1. BaSb2Te4(102) surface [Pnma]: r2SCAN meta-GGA (remark: perhaps lowered by a distortion) surface energy 0.3 J/m²
2. Li-Zn-Sn compound Li14ZnSn [P4/mmm], (001)-oriented surface: r2SCAN meta-GGA surface energy 0.5 J/m²
3. Ti5Mn2Pd3 [R-3m], (11-26) surface: r2SCAN meta-GGA (remark: perhaps lowered by a distortion) surface energy 1.8 J/m²
4. Fe6CoRh2 [I4/mmm], (107) surface: r2SCAN meta-GGA surface energy 2.5 J/m²
5. V-Mn-In-Ga compound V9Mn12InGa2 [I4/mmm], (101)-oriented surface: r2SCAN meta-GGA surface energy 2.0 J/m²
6. TaOI2Br(40-3) surface [Cm]: r2SCAN+rVV10 surface energy 0.1 J/m²
7. zirconium oxide Zr3O [P-31m], (0001)-oriented surface: r2SCAN meta-GGA surface energy 1.4 J/m²
8. zirconium zinc nitride Zr2ZnN [Cmcm], (130)-oriented surface: r2SCAN meta-GGA surface energy 1.8 J/m²
9. NaBaTaTcO6(210) surface [F-43m]: r2SCAN meta-GGA surface energy 1.5 J/m²
10. scandium gold germanide ScAuGe [F-43m], (100)-oriented surface: r2SCAN meta-GGA (remark: may be polar) surface energy 1.6 J/m²
11. barium platinum iodide BaPtI4 [I4/mcm], (100)-oriented surface: r2SCAN meta-GGA surface energy 0.2 J/m²
12. Ca3YAlTi3O12 [P1], (112) surface: r2SCAN meta-GGA surface energy 1.4 J/m²